Simulation summary

* B2 BrCs: vdW-DF-cx transverse optical phonon frequency at the Γ point 74.5 cm-1 [measured: zone-centre TO phonon = 73 cm⁻¹ (CsCl type, infrared reflectivity oscillator fit)]
* schafarzikite (FeO4Sb2): HSE06+D3 (remark: D3 may have made this false; the highest polar mode's) transverse optical phonon frequency at the Γ point 724 cm-1
* ilmenite NiTiO3 (R-3): r²SCAN+D4 (remark: the highest polar mode's) transverse optical phonon frequency at the Γ point 680 cm-1
* 2H-SnS2 (P-3m1): B3LYP (remark: it relaxed far from the starting structure; the highest polar mode's) transverse optical phonon frequency at the Γ point 340 cm-1
* diamond-cubic Ge (Fd-3m): PET-OMat, harmonic, on a structure that the potential relaxed and DFT didn't transverse optical phonon frequency at the Γ point 277 cm-1, LO phonon frequency at Γ 277 cm-1 [measured: zone-centre TO phonon = 298 cm⁻¹, zone-centre LO phonon = 303 cm⁻¹ (298 K)]
* NaCl-type HLi: LAK transverse optical phonon frequency at the Γ point 626 cm-1 [measured: zone-centre TO phonon = 584 cm⁻¹ (table mostly at 300 K)]
* monoclinic LaO4V: r²SCAN+rVV10 (remark: the highest polar mode's) transverse optical phonon frequency at the Γ point 889 cm-1
* rock-salt NTi: PET-OMAD, harmonic, on a structure that the potential relaxed and DFT didn't transverse optical phonon frequency at the Γ point 534 cm-1